Simulation summary

Task: estimate the derived from Boltzmann transport at a constant relaxation time (r2SCAN's bands fitted to HSE06's, with spin-orbit coupling), and from Boltzmann transport with scattering in proportion to the density of states (r2SCAN's bands fitted to HSE06's, with spin-orbit coupling) result for HfMoTeSe3 (space group P-3m1) (temperature: 300, bands: hse06).
Answer: zero-doping Seebeck coefficient α at 300 K on which the constant-τ and τ⁻¹ ∝ DOS models agree 0.0 μV K⁻¹

Task: estimate the r2SCAN result for monoclinic V5C2 (space group C2/c, monoclinic).
Answer: bulk modulus K 264 GPa

Task: estimate the r2SCAN+rVV10 result for triclinic MgIn3SnP5 (space group P1, triclinic).
Answer: magnetic moment 0.00 μB/atom

Task: estimate the r2SCAN result for tetragonal ordered Hf0.75Zr0.25O2 (space group I-42m, tetragonal).
Answer: r2SCAN high-frequency relative permittivity 4.81